Crystal; Space group; System; Functional; Result
Sr5Pb3O8; Imm2; -; r2SCAN+rVV10; average distance between Sr and its 4 nearest neighbours 2.571 angstrom
Fe3Al2; Fdd2; -; MEAM (force field); lowest q = 0 optical phonon frequency ν_opt (minus sign if imaginary) -142.7 1/cm
MgPb4S4Se; Cm; substitutional Te impurity at the S site (TeS) (site 4 of 4), 1 in 12; MN15; "theoretical maximum bandgap in the neighbourhood of the Fermi energy 2.202 eV; theoretical gap between the highest occupied and lowest unoccupied levels 2.202 eV"
Mo2Ru5Co; P4/mmm; -; PBEsol; atomic volume 13.4 Å^3/atom